According to TASK, Ti7As [I4/mmm] has a density of states within about 0.2 eV of the Fermi level of 1.008 states/eV per atom.

At the r2SCAN meta-GGA level, Ni₄PtFe₃ [C2/m, no. 12] ((010) in-plane biaxial strain of -1.5%) shows a density of states within about 0.2 eV of the Fermi level of 0.506 states/eV per atom, a spin polarisation near the Fermi level of -45.40 % and a largest spin moment on one atom of 3.030 μB.

According to DFT (PBEsol), AgZrLaN [Cmcm, no. 63] has a density of states within about 0.2 eV of the Fermi level of 0.653 states/eV per atom.

At the r2SCAN meta-GGA level, Ti₅Si [P6̄2m, no. 189] (at p = 5 GPa) shows a density of states within about 0.2 eV of the Fermi level of 0.984 states/eV per atom and an enthalpy relative to the R32 structure of 49.94 meV/atom.

According to DFT-LDA, GaBiAs₂ [R3m, no. 160] (at the lattice parameters of BiSbAs₂) has a density of states within about 0.2 eV of the Fermi level of 0.207 states/eV per atom and a mean Fermi velocity of 4.444 10⁵ m/s.

According to HSE06 hybrid DFT, CuBa₂O₂F₂ [I4/mmm, no. 139] (at p = 2 GPa) has a density of states within about 0.2 eV of the Fermi level of 0.078 states/eV per atom.

According to r2SCAN meta-GGA, MnP-type NiSi (+4.5% shear deformation between [001] and [010]) has a density of states within about 0.2 eV of the Fermi level of 0.274 states/eV per atom, an energy relative to the unstrained cell of 8.975 meV/atom and a shear stress of 5.265 GPa.

At the HSE06 hybrid DFT level, Ba2RuPbS6 [P4/mmm] shows a density of states within about 0.2 eV of the Fermi level of 0.177 states/eV per atom, a spin polarisation near the Fermi level of -50.19 % and a largest spin moment on one atom of 2.176 μB.